Within DD-PBE0 + transition-state theory with r²SCAN prefactors, interstitial H in amorphous Sn-Zn oxide (Sn:Zn = 1:1) (mean over sites) (remark: a learned potential made the glass; not checked against measurements) is found to have a log10 of the proton hop rate (s⁻¹) to another O, lowest-barrier hop, charge state +1, 100 °C of 4.9, a log10 of the proton hop rate (s⁻¹) to another O, lowest-barrier hop, charge state +1, 250 °C of 7.2 and a log10 of the proton hop rate (s⁻¹) to another O, lowest-barrier hop, charge state +1, 400 °C of 8.5. H interstitial in amorphous In-Sb-O (In:Sb = 5:1) (averaged over sites) was studied in HISS + transition-state theory with r²SCAN prefactors (remark: a learned potential made the glass; not checked against measurements; in r2SCAN it would probably ionise first at some sites), where its common logarithm of the jump frequency in s⁻¹ for the lowest-barrier H migration step among metal cations, charge state -1, at 100 °C equals 5.0, its common logarithm of the jump frequency in s⁻¹ for the lowest-barrier H migration step among metal cations, charge state -1, at 250 °C equals 7.3 and its common logarithm of the jump frequency in s⁻¹ for the lowest-barrier H migration step among metal cations, charge state -1, at 400 °C equals 8.6. Within DD-PBE0 + transition-state theory with r²SCAN prefactors, interstitial H in amorphous In-W oxide (In:W = 5:1) (mean over sites) (remark: a learned potential made the glass; not checked against measurements; in r2SCAN it would probably ionise first at some sites) is found to have a common logarithm of the jump frequency in s⁻¹ for the lowest-barrier H migration step among metal cations, charge state -1, at 100 °C of 4.1, a common logarithm of the jump frequency in s⁻¹ for the lowest-barrier H migration step among metal cations, charge state -1, at 250 °C of 6.6 and a common logarithm of the jump frequency in s⁻¹ for the lowest-barrier H migration step among metal cations, charge state -1, at 400 °C of 8.0. Within DD-PBE0 + transition-state theory with r²SCAN prefactors, H interstitial in amorphous In-Si-O (In:Si = 14:1) (averaged over sites) (remark: a learned potential made the glass; not checked against measurements) is found to have a log10 of the proton hop rate (s⁻¹) to another O, lowest-barrier hop, charge state +1, 100 °C of 5.8, a log10 of the proton hop rate (s⁻¹) to another O, lowest-barrier hop, charge state +1, 250 °C of 7.8 and a log10 of the proton hop rate (s⁻¹) to another O, lowest-barrier hop, charge state +1, 400 °C of 9.0. Within r²SCAN + transition-state theory, fluorine incorporated in place of oxygen in an amorphous oxide of In, Ga and Zn in the atomic ratio 10:1:1 (averaged over sites) (remark: a learned potential made the glass; not checked against measurements; a lower hop is often missed; one hop doesn't show how mobile it is) is found to have a log10 of the lowest-barrier F jump rate, s⁻¹, charge state +1, T = 100 °C of -9.2, a log10 of the lowest-barrier F jump rate, s⁻¹, charge state +1, T = 250 °C of -2.7 and a log10 of the lowest-barrier F jump rate, s⁻¹, charge state +1, T = 400 °C of 0.9. Cl_i in a-In-Ga-Zn-O (In:Ga:Zn = 1:4:1) (averaged over sites) was studied in r²SCAN + transition-state theory (remark: a learned potential made the glass; not checked against measurements; a lower hop is often missed; one hop doesn't show how mobile it is), where its log10 of the lowest-barrier Cl jump rate, s⁻¹, charge state -1, T = 100 °C equals -5.2, its log10 of the lowest-barrier Cl jump rate, s⁻¹, charge state -1, T = 250 °C equals 0.1 and its log10 of the lowest-barrier Cl jump rate, s⁻¹, charge state -1, T = 400 °C equals 3.1. H_i in a-In-Sn-Zn-O (In:Sn:Zn = 4:1:1) (averaged over sites) was studied in HISS + transition-state theory with r²SCAN prefactors (remark: a learned potential made the glass; not checked against measurements; only 5 of 18 sites gave a value; in r2SCAN it would probably ionise first at some sites; a larger cell would probably lower r2SCAN's barrier at most sites), where its log10 k_hop(100 °C) in s⁻¹, minimum-Ea transfer of H from a metal cation to a lattice oxygen giving OH, charge state -1 equals 0.5, its log10 k_hop(250 °C) in s⁻¹, minimum-Ea transfer of H from a metal cation to a lattice oxygen giving OH, charge state -1 equals 4.3 and its log10 k_hop(400 °C) in s⁻¹, minimum-Ea transfer of H from a metal cation to a lattice oxygen giving OH, charge state -1 equals 6.4. a single H substituting for one O in amorphous Ga–Sn oxide of composition Ga:Sn = 1:1 (averaged over sites) was studied in HISS + transition-state theory with r²SCAN prefactors (remark: a learned potential made the glass; not checked against measurements), where its log10 k_hop(100 °C) in s⁻¹, minimum-Ea transfer of H from a metal cation to a lattice oxygen giving OH, charge state +1 equals -3.7, its log10 k_hop(250 °C) in s⁻¹, minimum-Ea transfer of H from a metal cation to a lattice oxygen giving OH, charge state +1 equals 1.0 and its log10 k_hop(400 °C) in s⁻¹, minimum-Ea transfer of H from a metal cation to a lattice oxygen giving OH, charge state +1 equals 3.7. Within DD-PBE0 + transition-state theory with r²SCAN prefactors, F-doped amorphous In-Ga-O (one F_O, In:Ga = 1:5) (averaged over sites) (remark: a learned potential made the glass; not checked against measurements; a lower hop is often missed; one hop doesn't show how mobile it is) is found to have a log10 of the lowest-barrier F jump rate, s⁻¹, charge state +1, T = 100 °C of -6.3, a log10 of the lowest-barrier F jump rate, s⁻¹, charge state +1, T = 250 °C of -0.8 and a log10 of the lowest-barrier F jump rate, s⁻¹, charge state +1, T = 400 °C of 2.3. Within HSE06 (relaxed in HSE06) + transition-state theory with r²SCAN prefactors, an O vacancy holding one H in amorphous In-Ga-Sn oxide (In:Ga:Sn = 4:1:1) (mean over sites) (remark: a learned potential made the glass; not checked against measurements; in r2SCAN it would probably ionise first at some sites) is found to have a log10 k_hop(100 °C) in s⁻¹, minimum-Ea transfer of H from a metal cation to a lattice oxygen giving OH, charge state +1 of 0.2, a log10 k_hop(250 °C) in s⁻¹, minimum-Ea transfer of H from a metal cation to a lattice oxygen giving OH, charge state +1 of 3.8 and a log10 k_hop(400 °C) in s⁻¹, minimum-Ea transfer of H from a metal cation to a lattice oxygen giving OH, charge state +1 of 5.9. vacant O site in amorphous Ga–Zn oxide (Ga:Zn = 5:1) (averaged over sites) was studied in HSE06 (relaxed in HSE06) + transition-state theory with r²SCAN prefactors (remark: a learned potential made the glass; not checked against measurements; leaves out hops that are too fast for the theory, which lowers the mean), where its log10 k_hop(100 °C) in s⁻¹, minimum-Em vacancy jump, vacancy charge +2 equals 3.5. a single H substituting for one O in amorphous In–Ga oxide of composition In:Ga = 1:1 (averaged over sites) was studied in DD-PBE0 + transition-state theory with r²SCAN prefactors (remark: a learned potential made the glass; not checked against measurements; in r2SCAN it would probably ionise first at some sites; leaves out hops that are too fast for the theory, which lowers the mean), where its common logarithm of the jump frequency in s⁻¹ for the lowest-barrier H migration step among metal cations, charge state +1, at 400 °C equals 1.4. Within HSE06 + transition-state theory with r²SCAN prefactors, the F_O defect in amorphous Ga2O3 (averaged over sites) (remark: a learned potential made the glass; not checked against measurements; a lower hop is often missed; one hop doesn't show how mobile it is) is found to have a log10 of the lowest-barrier F jump rate, s⁻¹, charge state +1, T = 100 °C of -6.1, a log10 of the lowest-barrier F jump rate, s⁻¹, charge state +1, T = 250 °C of -0.8 and a log10 of the lowest-barrier F jump rate, s⁻¹, charge state +1, T = 400 °C of 2.2. Within HSE06 + transition-state theory with r²SCAN prefactors, interstitial F in amorphous In-Ga-Zn oxide (In:Ga:Zn = 1:1:4) (mean over sites) (remark: a learned potential made the glass; not checked against measurements; a lower hop is often missed; one hop doesn't show how mobile it is) is found to have a log10 of the lowest-barrier F jump rate, s⁻¹, charge state -1, T = 100 °C of 1.8, a log10 of the lowest-barrier F jump rate, s⁻¹, charge state -1, T = 250 °C of 4.9 and a log10 of the lowest-barrier F jump rate, s⁻¹, charge state -1, T = 400 °C of 6.6. N2 as a molecular interstitial in an amorphous oxide with cation composition Ga:Zn = 1:2 (mean over sites beside voids) was studied in HISS + transition-state theory with r²SCAN prefactors (remark: a learned potential made the glass; not checked against measurements; a lower hop is often missed; one hop doesn't show how mobile it is), where its decimal logarithm of the lowest-barrier N2 hopping rate per second at 100 °C, charge 0 equals -10.9, its decimal logarithm of the lowest-barrier N2 hopping rate per second at 250 °C, charge 0 equals -4.4 and its decimal logarithm of the lowest-barrier N2 hopping rate per second at 400 °C, charge 0 equals -0.8. Cl on O's site in amorphous In-Ga-Zn oxide (In:Ga:Zn = 2:1:2) (mean over sites) was studied in HSE06 (relaxed in HSE06) + transition-state theory with r²SCAN prefactors (remark: a learned potential made the glass; not checked against measurements; a lower hop is often missed; one hop doesn't show how mobile it is), where its log10 of the lowest-barrier Cl jump rate, s⁻¹, charge state +1, T = 100 °C equals -6.1, its log10 of the lowest-barrier Cl jump rate, s⁻¹, charge state +1, T = 250 °C equals -0.8 and its log10 of the lowest-barrier Cl jump rate, s⁻¹, charge state +1, T = 400 °C equals 2.1. N2 as a molecular interstitial in an amorphous InGaZnO4 matrix (mean over sites beside voids) was studied in HSE06 + transition-state theory with r²SCAN prefactors (remark: a learned potential made the glass; not checked against measurements; a lower hop is often missed; one hop doesn't show how mobile it is), where its decimal logarithm of the lowest-barrier N2 hopping rate per second at 100 °C, charge 0 equals -10.5, its decimal logarithm of the lowest-barrier N2 hopping rate per second at 250 °C, charge 0 equals -4.0 and its decimal logarithm of the lowest-barrier N2 hopping rate per second at 400 °C, charge 0 equals -0.4. vacant O site in amorphous In–Mg oxide (In:Mg = 5:1) (averaged over sites) was studied in DD-PBE0 + transition-state theory with r²SCAN prefactors (remark: a learned potential made the glass; not checked against measurements; only 6 of 24 sites gave a value; in r2SCAN it would probably ionise first at most sites; a larger cell would probably lower r2SCAN's barrier at most sites), where its log10 k_hop(100 °C) in s⁻¹, minimum-Em vacancy jump, vacancy charge 0 equals -7.9, its log10 k_hop(250 °C) in s⁻¹, minimum-Em vacancy jump, vacancy charge 0 equals -1.7 and its log10 k_hop(400 °C) in s⁻¹, minimum-Em vacancy jump, vacancy charge 0 equals 1.7. Within r²SCAN + transition-state theory, Cl_i in a-In-Ga-Zn-O (In:Ga:Zn = 1:1:2) (averaged over sites) (remark: a learned potential made the glass; not checked against measurements; a lower hop is often missed; one hop doesn't show how mobile it is) is found to have a log10 of the lowest-barrier Cl jump rate, s⁻¹, charge state -1, T = 100 °C of -7.2, a log10 of the lowest-barrier Cl jump rate, s⁻¹, charge state -1, T = 250 °C of -1.4 and a log10 of the lowest-barrier Cl jump rate, s⁻¹, charge state -1, T = 400 °C of 1.7. Within HISS + transition-state theory with r²SCAN prefactors, H_i in a-In-Ga-Zn-O (In:Ga:Zn = 4:1:1) (averaged over sites) (remark: a learned potential made the glass; not checked against measurements) is found to have a log10 of the proton hop rate (s⁻¹) to another O, lowest-barrier hop, charge state +1, 100 °C of 4.9, a log10 of the proton hop rate (s⁻¹) to another O, lowest-barrier hop, charge state +1, 250 °C of 7.2 and a log10 of the proton hop rate (s⁻¹) to another O, lowest-barrier hop, charge state +1, 400 °C of 8.5. an O vacancy holding two H in amorphous Ga-Zn oxide (Ga:Zn = 1:5) (averaged over sites) was studied in HISS + transition-state theory with r²SCAN prefactors (remark: a learned potential made the glass; not checked against measurements), where its log10 of the lowest-barrier hop rate per second, two H on metals → H2, charge 0, 100 °C equals -17.5, its log10 of the lowest-barrier hop rate per second, two H on metals → H2, charge 0, 250 °C equals -8.4 and its log10 of the lowest-barrier hop rate per second, two H on metals → H2, charge 0, 400 °C equals -3.4. Within HSE06 (relaxed in HSE06) + transition-state theory with r²SCAN prefactors, H_O (one H on an O site) in amorphous In-Ga-Zn oxide with In:Ga:Zn = 4:2:3 (averaged over sites) (remark: a learned potential made the glass; not checked against measurements; in r2SCAN it would probably ionise first at some sites) is found to have a common logarithm of the jump frequency in s⁻¹ for the lowest-barrier H migration step among metal cations, charge state +1, at 100 °C of -9.6, a common logarithm of the jump frequency in s⁻¹ for the lowest-barrier H migration step among metal cations, charge state +1, at 250 °C of -3.0 and a common logarithm of the jump frequency in s⁻¹ for the lowest-barrier H migration step among metal cations, charge state +1, at 400 °C of 0.6.